{"compound": "bare monoclinic ZrO2(-111)", "system": "reaction Sn(NMe2)4 → Sn(NMe2)3* + NMe2* (dissociative adsorption), in-plane supercell area of 1.33 nm²", "method": "rev-vdW-DF2//r2SCAN+rVV10", "remark": "not checked against measurements", "E(pre-reaction complex) − E(surface) − E(gas-phase reactant) [eV]": -2.79, "energy change on forming the product from the separated reactants [eV]": -2.45, "reaction energy from infinitely separated reactants to the product, best site found [eV]": -3.04}
{"compound": "β-Si3N4(0001) with 6.0 NH2 and 6.0 NH per nm²", "system": "reaction N-H* + In(NMe2)3 → N-In(NMe2)2* + HNMe2 (first ligand exchange), 1.50 nm² cell", "method": "HSE06-D3(BJ)//r2SCAN+rVV10", "remark": "not checked against measurements", "E(pre-reaction complex) − E(surface) − E(gas-phase reactant) [eV]": -1.53, "ΔE from infinitely separated reactants to infinitely separated products [eV]": -1.33, "E(separated products) − E(separated reactants) at the best site found [eV]": -1.62, "reaction energy from isolated reactants to adsorbed products (before desorption) [eV]": -1.86, "desorption energy of the gas-phase product [eV]": 0.53}
{"compound": "bare (110)-oriented rutile SnO2 surface", "system": "etch step CF4(g) → CF3 (on 1 O) + F (on 1 Sn) (CF4 breaking its C-F bond), simulation cell of 1.29 nm²", "method": "HSE06-D3(BJ)//r2SCAN+rVV10", "remark": "not checked against measurements; sensitive to the slab's thickness", "E_ads = E(surface + reactant) − E(surface) − E(reactant) [eV]": -0.33, "energy of reaction (infinitely separated reactants to product) [eV]": -1.89}
{"compound": "clean bixbyite In2O3(111) surface", "system": "etch step Br2(g) → Br (on 1 O) + Br (on 2 In) (Br2 breaking its Br-Br bond), simulation cell of 1.78 nm²", "method": "HSE06-D3(BJ)//r2SCAN+rVV10", "remark": "not checked against measurements", "E_ads = E(surface + reactant) − E(surface) − E(reactant) [eV]": -0.80, "energy of reaction (infinitely separated reactants to product) [eV]": -1.58}
{"compound": "amorphous Al2O3 with 7.2 OH per nm²", "system": "reaction O-H* + TiCl4 → O-TiCl3* + HCl (first ligand exchange), 1.11 nm² cell", "method": "HSE06-D3(BJ)//r2SCAN+rVV10", "remark": "not checked against measurements; one patch of a glass that a learned potential made", "adsorption energy before reaction, E(adsorbed) − E(separated) [eV]": -1.75}
{"compound": "H-terminated Si(100)-(2×1) with one H per dimer atom", "system": "reaction Si-H* + Sb(OEt)3 → Si-Sb(OEt)2* + EtOH (ligand exchange on a hydrogen-ended surface), A = 1.18 nm² per surface cell", "method": "rev-vdW-DF2//r2SCAN+rVV10", "remark": "not checked against measurements", "adsorption energy before reaction, E(adsorbed) − E(separated) [eV]": -0.54, "reaction energy after desorption of the gaseous product, relative to the separated reactants [eV]": -0.33, "reaction energy from separated reactants to adsorbed products, before desorption [eV]": 0.09}
{"compound": "low-cristobalite SiO2(101) carrying 4.9 single silanol (≡Si–OH) sites per nm²", "system": "etch step (*NH)2(*O)SiF + H(g) → (*NH)2SiHF + *O• (H• breaking the Si-O back bond, from the Si side; NH in place of two of the site's O neighbours), simulation cell of 1.63 nm²", "method": "r2SCAN+rVV10", "remark": "not checked against measurements", "E_ads = E(surface + reactant) − E(surface) − E(reactant) [eV]": -0.11, "energy of reaction (infinitely separated reactants to product) [eV]": 1.99}
{"compound": "bare tetragonal W2N(001), of the β-Mo2N type", "system": "etch step *NH + HF(g) → F (on 1 W) + *NH-H (HF splitting its H-F bond; once the site has reacted with 1 HF), 1.46 nm² cell", "method": "rev-vdW-DF2//r2SCAN+rVV10", "remark": "not checked against measurements; its electronic state is in doubt; the surface is metastable, as it has a lower form", "E_ads of the reactant prior to reaction (more negative = stronger binding) [eV]": -0.67, "product energy with respect to the separated reactants [eV]": -1.91}
{"compound": "clean platinum (111) surface", "system": "reaction MoOCl4 → MoOCl3* + Cl* (dissociative adsorption), A = 1.07 nm² per surface cell", "method": "RPBE//r2SCAN+rVV10", "remark": "not checked against measurements; its electronic state is in doubt", "adsorption energy before reaction, E(adsorbed) − E(separated) [eV]": 0.22}
{"compound": "hydrogen-terminated 4H-SiC(0001) with one Si-H bond per top-layer Si atom", "system": "etch step (*C)3Si• + C2F6(g) → (*C)3SiF + CF3(CF2)(g) (the dangling bond taking F from C2F6), simulation cell of 0.98 nm²", "method": "HSE06-D3(BJ)//r2SCAN+rVV10 with a ωB97M-V cluster correction", "remark": "not checked against measurements; on the hexagonally stacked one of this polytype's two terraces", "E_ads = E(surface + reactant) − E(surface) − E(reactant) [eV]": -0.17, "relative energy of the separated products (separated reactants = 0) [eV]": -1.39, "reaction energy from separated reactants to adsorbed products [eV]": -1.60, "desorption energy of the gas-phase product [eV]": 0.21}
{"compound": "ZnF2(110) + 1 ZnF2 unit", "system": "ligand transfer F* + SiCl4 → Cl* + SiFCl3, which hands Cl to the added Zn atom (originally bonded to 5 F), surface area of 1.65 nm² per cell", "method": "RPBE//r2SCAN+rVV10", "remark": "not checked against measurements", "E_ads of the reactant prior to reaction (more negative = stronger binding) [eV]": 0.39, "reaction energy from the separated reactants to the adsorbed products, before desorption [eV]": -0.64, "reaction energy from the separated reactants to the separated products, in the surface's lowest form found [eV]": -0.79}
{"compound": "LaF3(0001) facet", "system": "ligand transfer F* + AlH(CH3)2 → H* + AlF(CH3)2, which hands H to a top La atom (originally bonded to 9 F), surface area of 1.33 nm² per cell", "method": "rev-vdW-DF2//r2SCAN+rVV10", "remark": "not checked against measurements", "E_ads of the reactant prior to reaction (more negative = stronger binding) [eV]": -1.53}
{"compound": "clean bixbyite Y2O3(111) surface", "system": "etch step *YCl + HCl(g) → *YCl-Cl + H (on 1 O) (HCl splitting its H-Cl bond; once the site has reacted with 1 HCl), simulation cell of 1.94 nm²", "method": "RPBE//r2SCAN+rVV10", "remark": "not checked against measurements", "E_ads = E(surface + reactant) − E(surface) − E(reactant) [eV]": 0.00, "energy of reaction (infinitely separated reactants to product) [eV]": -0.99}
{"compound": "adsorbate-free InAs(001)-β2(2×4)", "system": "reaction Al(CH3)3(g) → Al(CH3)2* + CH3* (dissociative adsorption) at the two atoms of one dimer (bare As and bare As), upper dimer, 2.96 nm² supercell", "method": "rev-vdW-DF2//r2SCAN+rVV10", "remark": "not checked against measurements", "adsorption energy before reaction, E(adsorbed) − E(separated) [eV]": -0.72, "E_rxn (product vs. separated reactants) [eV]": -0.06, "E_rxn at the most stable site found (product vs. separated reactants) [eV]": -0.63}
{"compound": "Ge(110), with one H on each top Ge atom", "system": "etch step (*Ge)(*GeH)2Ge• + CF3I(g) → (*Ge)(*GeH)2GeI + CF3(g) (the dangling bond taking I from CF3I), 1.36 nm² cell", "method": "HSE06-D3(BJ)//r2SCAN+rVV10", "remark": "not checked against measurements", "E_ads = E(surface + reactant) − E(surface) − E(reactant) [eV]": -0.32, "relative energy of the separated products (separated reactants = 0) [eV]": -0.57, "reaction energy from separated reactants to adsorbed products [eV]": -0.69, "desorption energy of the gas-phase product [eV]": 0.13}
{"compound": "bare monoclinic HfO2(-111)", "system": "reaction AlMe2(OiPr) → AlMe(OiPr)* + Me* (dissociative adsorption), 1.31 nm² cell", "method": "rev-vdW-DF2//r2SCAN+rVV10", "remark": "not checked against measurements", "E(pre-reaction complex) − E(surface) − E(gas-phase reactant) [eV]": -3.05, "energy change on forming the product from the separated reactants [eV]": -2.67}
{"compound": "clean m-WO3(001)", "system": "etch step F2(g) → F (on 1 O) + F (on 1 W) (F2 breaking its F-F bond), surface area of 1.08 nm² per cell", "method": "rev-vdW-DF2//r2SCAN+rVV10", "remark": "not checked against measurements", "E_ads of the reactant prior to reaction (more negative = stronger binding) [eV]": -0.21, "product energy with respect to the separated reactants [eV]": -1.32}
{"compound": "fluorinated β-Ga2O3(010) with 11.6 F/nm²", "system": "ligand transfer F* + SiCl(CH3)3 → Cl* + SiF(CH3)3, which hands Cl to a top Ga atom (originally bonded to 3 F and 2 O), surface area of 1.37 nm² per cell", "method": "RPBE//r2SCAN+rVV10", "remark": "not checked against measurements; the surface is metastable, as it has a lower form", "E_ads of the reactant prior to reaction (more negative = stronger binding) [eV]": 0.21, "ΔEr from isolated reactants to desorbed products [eV]": -0.56, "reaction energy from the separated reactants to the adsorbed products, before desorption [eV]": -0.28, "product desorption energy [eV]": -0.28}
{"compound": "HfF4(100) facet", "system": "ligand transfer F* + TiCl4 → Cl* + TiFCl3, which hands Cl to a top Hf atom (originally bonded to 6 F; already with 2 Cl in place of as many F), surface area of 1.52 nm² per cell", "method": "ωB97M-V//r2SCAN+rVV10", "remark": "not checked against measurements", "E_ads of the reactant prior to reaction (more negative = stronger binding) [eV]": -1.05}
{"compound": "H-covered InN(0001)", "system": "reaction GeH4(g) + H* → GeH3* + H2(g) (exchange with a surface group; the molecule's H atom bonds to the surface group's H atom, and the rest of the molecule stays on the surface) at a surface In atom, H on three top atoms in four, 1.30 nm² cell", "method": "ωB97M-V//r2SCAN+rVV10", "remark": "not checked against measurements", "adsorption energy before reaction, E(adsorbed) − E(separated) [eV]": -0.58, "reaction energy after desorption of the gaseous product, relative to the separated reactants [eV]": -0.43, "reaction energy from separated reactants to adsorbed products, before desorption [eV]": -0.64, "desorption energy of the gaseous product [eV]": 0.21}
{"compound": "hydroxylated wurtzite ZnO (10-10) with terminal OH, bridging OH and H2O densities of 3.0, 3.0 and 3.0 nm⁻² respectively", "system": "reaction O-H* + WF6 → O-WF5* + HF (first ligand exchange), A = 1.34 nm² per surface cell", "method": "ωB97M-V//r2SCAN+rVV10", "remark": "not checked against measurements; other bonds change too", "adsorption energy before reaction, E(adsorbed) − E(separated) [eV]": -1.95, "reaction energy after desorption of the gaseous product, relative to the separated reactants [eV]": -0.72, "reaction energy from separated reactants to adsorbed products, before desorption [eV]": -1.34, "desorption energy of the gaseous product [eV]": 0.62}
{"compound": "clean AlN(10-10)", "system": "reaction AsH3(g) → AsH2* + H* (dissociative adsorption; AsH2 goes to the Al atom and H to the N atom) at two bonded surface atoms (bare Al and bare N), 1.23 nm² cell", "method": "rev-vdW-DF2//r2SCAN+rVV10", "remark": "not checked against measurements", "E(pre-reaction complex) − E(surface) − E(gas-phase reactant) [eV]": -0.87, "energy change on forming the product from the separated reactants [eV]": -2.06}
{"compound": "clean silver (111) surface", "system": "reaction N2H4 → NHNH2* + H* (dissociative adsorption), A = 1.15 nm² per surface cell", "method": "rev-vdW-DF2//r2SCAN+rVV10", "remark": "not checked against measurements", "adsorption energy before reaction, E(adsorbed) − E(separated) [eV]": -0.58, "E_rxn (product vs. separated reactants) [eV]": 0.83, "E_rxn at the most stable site found (product vs. separated reactants) [eV]": 0.46}
{"compound": "clean iridium (111) surface", "system": "reaction SiMe3(NMe2) → SiMe3* + NMe2* (dissociative adsorption), A = 1.02 nm² per surface cell", "method": "r2SCAN+rVV10", "remark": "not checked against measurements; a structure isn't fully relaxed", "adsorption energy before reaction, E(adsorbed) − E(separated) [eV]": -1.42, "E_rxn (product vs. separated reactants) [eV]": -1.30}
{"compound": "bare Cu(110)", "system": "reaction AlMe3 → AlMe2* + Me* (dissociative adsorption), 1.08 nm² cell", "method": "rev-vdW-DF2//r2SCAN+rVV10", "remark": "not checked against measurements", "adsorption energy before reaction, E(adsorbed) − E(separated) [eV]": -1.28, "E_rxn (product vs. separated reactants) [eV]": -1.22}
{"compound": "adsorbate-free InP(110)", "system": "reaction Ti(NMe2)4 → Ti(NMe2)3* + NMe2* (dissociative adsorption), A = 1.47 nm² per surface cell", "method": "rev-vdW-DF2//r2SCAN+rVV10", "remark": "not checked against measurements", "adsorption energy before reaction, E(adsorbed) − E(separated) [eV]": -1.21, "E_rxn (product vs. separated reactants) [eV]": -0.81, "E_rxn at the most stable site found (product vs. separated reactants) [eV]": -0.80}
{"compound": "bare rutile GeO2(110)", "system": "etch step F2(g) → F (on 1 Ge) + F (on 1 O) (F2 breaking its F-F bond), 1.07 nm² cell", "method": "rev-vdW-DF2//r2SCAN+rVV10", "remark": "not checked against measurements; sensitive to the slab's thickness", "E_ads = E(surface + reactant) − E(surface) − E(reactant) [eV]": -0.19, "energy of reaction (infinitely separated reactants to product) [eV]": -2.24}
{"compound": "β-ZrF4 (-111) facet", "system": "ligand transfer F* + SiCl3(CH3) → Cl* + SiFCl2(CH3), which hands Cl to a top Zr atom (originally bonded to 6 F), surface area of 1.80 nm² per cell", "method": "rev-vdW-DF2//r2SCAN+rVV10", "remark": "not checked against measurements", "E_ads of the reactant prior to reaction (more negative = stronger binding) [eV]": -0.45, "ΔEr from isolated reactants to desorbed products [eV]": -0.18, "reaction energy from the separated reactants to the adsorbed products, before desorption [eV]": -0.66, "product desorption energy [eV]": 0.48}